[DFT-r2SCAN] GaAgLaCa in F-43m: imaginary part of the interband dielectric function at 3 eV = 5.8, imaginary part of the interband dielectric function at 5 eV = 5.0
[DFT-r2SCAN] MoVB4 in Immm: imaginary part of the interband dielectric function at 0.5 eV = 99, imaginary part of the interband dielectric function at 0.75 eV = 58, imaginary part of the interband dielectric function at 1 eV = 64, imaginary part of the interband dielectric function at 1.25 eV = 46, imaginary part of the interband dielectric function at 1.5 eV = 37, imaginary part of the interband dielectric function at 2 eV = 17
[DFT-r2SCAN] Ir2TiSc in P4/mmm: imaginary part of the interband dielectric function at 3 eV = 16, imaginary part of the interband dielectric function at 5 eV = 15
[DFT-r2SCAN] PtPdMn2 in I4/mmm: imaginary part of the interband dielectric function at 0.5 eV = 0.99, imaginary part of the interband dielectric function at 0.75 eV = 5.6, imaginary part of the interband dielectric function at 1 eV = 16, imaginary part of the interband dielectric function at 1.25 eV = 29, imaginary part of the interband dielectric function at 1.5 eV = 44, imaginary part of the interband dielectric function at 2 eV = 52